HSE06-D3(BJ)//r2SCAN+rVV10 with a ωB97M-V cluster correction run on α-cristobalite SiO2(101) with single silanols (one OH per surface Si) at 4.9 per nm², reaction O-WCl4* + NH3 → O-WCl3(NH2)* + HCl (co-reactant's ligand exchange; following O-H* + WCl5 → O-WCl4* + HCl; the grafted W is bonded to one O and one OH of the surface), 1.63 nm² cell (remark: r2SCAN+rVV10 missed its lab check on barriers; a lower path may exist; the saddle may be that of another motion) finished: activation barrier (from the adsorbed state) = 1.57 eV, transition-state energy (relative to the separated reactants) = -0.10 eV, reverse barrier (from the adsorbed products) = 0.30 eV, overall barrier (largest rise from any state to a later one, desorption included) = 1.74 eV